{"formula": "In3Pt4Sr2(101)", "sg": "Cmce, orthorhombic", "xc": "r2SCAN", "surface energy per unit area [J m-2]": 0.91}
{"formula": "Al6Sr2O11", "sg": "Pnnm, orthorhombic", "xc": "r²SCAN+rVV10", "rigidity modulus [GPa]": 71, "elastic modulus [GPa]": 180}
{"formula": "columbite-type magnesium metavanadate", "xc": "r2SCAN", "aa component of the lattice thermal conductivity tensor at 300 K (BTE with r2SCAN force constants) [W/m·K]": 4.39, "b-axis lattice thermal conductivity at 300 K from the Boltzmann transport equation with r2SCAN [W/m·K]": 3.70, "c-axis phonon thermal conductivity κ_ph at T = 300 K (Boltzmann transport equation, r²SCAN meta-GGA) [W/m·K]": 7.05, "phonon mean free path at 50% cumulative lattice thermal conductivity at 300 K (BTE, r2SCAN) [nm]": 18.7, "lattice contribution to the thermal conductivity at 300 K (directional average, single isotope per element, r2SCAN + BTE) [W/m·K]": 5.10, "four-phonon contribution to the total scattering rate of heat-carrying phonons at 300 K (BTE, r2SCAN) [%]": 5.0}
{"formula": "MoHf3N6", "sg": "Cmc2_1, orthorhombic", "xc": "r2SCAN", "volume per atom [Å3/atom]": 12.1}
{"formula": "InBi3Se6", "sg": "R3m, rhombohedral", "xc": "r²SCAN with spin-orbit coupling", "valence-band-edge spin splitting calculated with r²SCAN [meV]": 120, "linear-in-k spin-splitting parameter of the valence band edge from r²SCAN [eV Å]": 1.86, "proportion of Rashba-type spin texture at the VB edge calculated with r²SCAN [%]": 100, "r2SCAN share of the spin texture along one axis near the VBM [%]": 50, "overall uniaxial spin fraction at the valence band maximum in r²SCAN [%]": 50}
{"formula": "Sc2MnNiO6", "sg": "P2_1/c, monoclinic", "xc": "HSE06, on the structure from r²SCAN", "ε_∞": 5.35}
{"formula": "rock-salt SrO", "sg": "Fm-3m", "xc": "Boltzmann equation in r²SCAN", "coherence fraction κ_C/(κ_P + κ_C) at 300 K from r2SCAN BTE calculations [%]": 0.83, "max-to-min anisotropy ratio of the phonon thermal conductivity at 300 K from r²SCAN BTE calculations": 1.00, "r2SCAN BTE phonon thermal conductivity κ_ph in the direction of poorest heat conduction at 300 K [W/m·K]": 13.44, "mean relative phonon linewidth at 300 K (BTE, r2SCAN) [%]": 2.86, "isotropic average of the lattice thermal conductivity tensor at 300 K (Boltzmann transport, r2SCAN meta-GGA) [W/m·K]": 13.44, "r2SCAN orientationally averaged lattice thermal conductivity κ_lat for 20 nm grains at 300 K [W/m·K]": 4.18, "measured": "thermal conductivity = 10 W/(m K) (ceramic, 298 K)"}
{"formula": "Al6Ca4O12Te", "sg": "I-43m, cubic", "xc": "r2SCAN", "computed band-gap energy [eV]": 3.68}
{"formula": "SnInTe2", "sg": "R-3m, rhombohedral", "xc": "r²SCAN, intrinsic part, bands filled at 300 K", "σ_SH (r2SCAN) [ħ/e S/cm]": 43}
{"formula": "ZnS (zinc sulfide)", "sg": "R3m, rhombohedral", "xc": "HSE06", "computed E_g (direct) [eV]": 3.44, "measured": "ZnS (β, F-43m): band gap = 3.54 eV (300 K)"}
{"formula": "Al2Sn4O11", "sg": "P-1", "xc": "r²SCAN+rVV10", "rigidity modulus [GPa]": 70, "elastic modulus [GPa]": 183}
{"formula": "ZnSiBi2", "sg": "P-4m2", "xc": "r²SCAN+rVV10", "volume per atom [Å3/atom]": 30.1}
{"formula": "weberite-type TaLa3O7", "xc": "HSE06", "computed E_g (direct) [eV]": 5.21, "bandgap calculated with spin–orbit coupling (SOC) [eV]": 5.07, "crystal density [g/cm³]": 7.16, "formation energy with respect to competing phases [meV atom⁻¹]": -44, "measured": "band gap = 4.6 eV (orthorhombic weberite)"}
{"formula": "AgCu6", "sg": "Immm, orthorhombic", "xc": "Meep, on r²SCAN", "wire-grid extinction ratio (ER) at λ = 365 nm [dB]": 16.8, "wire-grid polarizer transmittance at 365 nm [%]": 61}
{"formula": "NdPO4", "sg": "P6222", "xc": "r2SCAN", "crystal density [g/cm³]": 4.27, "formation energy with respect to competing phases [meV atom⁻¹]": 34, "measured": "NdPO4 (monazite, P21/c): density = 5.43 g/cm³ (natural mineral, calculated from cell)"}
{"formula": "HoMgIn", "sg": "P-62m", "xc": "r2SCAN", "ΔE_f [eV/atom]": -0.50}
{"formula": "spinel CoCr2O4", "sg": "Fd-3m", "xc": "r²SCAN, with a core hole", "average O 1s core-electron binding energy (CEBE) in the core-hole approach [eV]": 529.93, "range of O 1s core-level binding energies across sites [eV]": 0.00}
{"formula": "Sc3MoN4", "sg": "I-43m", "case": "temperature: 300, grain: 50", "xc": "HSE06", "HSE06-BTE ratio of four-phonon to total scattering for heat-conducting modes at T = 300 K [%]": 1.4, "MFP below which phonons contribute 50% of κ_lat at 300 K (HSE06, BTE) [nm]": 61.9}
{"formula": "SrNd4Si3O13", "sg": "P63", "xc": "r2SCAN", "remark": "4f moments left out", "net magnetization [Bohr magnetons per atom]": 0.00}
{"formula": "Sn3Ti2O10(010)", "sg": "Cmm2, orthorhombic", "xc": "r²SCAN+rVV10", "surface energy per unit area [J m-2]": 1.16}
{"formula": "CsK(ClO4)2", "sg": "R-3m", "xc": "strained cells' stresses (r²SCAN)", "input longitudinal modulus for the AMSET calculation [GPa]": 25}
{"formula": "RhY3O6", "sg": "R-3, rhombohedral", "xc": "r2SCAN", "K_0 [GPa]": 153}
{"formula": "CoPO4 (cobalt(III) phosphate)", "sg": "Cc, monoclinic", "xc": "HSE06, on the structure from r²SCAN+U, of the electrons alone, at long wavelengths", "index of refraction calculated with HSE06": 1.773, "Δn (HSE06)": 0.066}
{"formula": "Sn2SeS", "sg": "Pmn2_1, orthorhombic", "xc": "r²SCAN+rVV10", "ΔE_f [eV/atom]": -0.49}